r2SCAN+rVV10 predicts that the reaction Hf-O + H2S → Hf-SH + H-O of one molecule with one Hf-O bond in non-crystalline HfSiO₄ (at one 2.07 Å bond picked as typical, with the attacked Hf bonded to 6 O, and the leaving O to 1 Si and 2 Hf at angles of 100° and 141° to the bond, before the molecule comes) (remark: a learned potential made the glass) has a Bader charge on Hf at the site of attack of 2.69 e and a net Bader charge on the departing O of -1.43 e.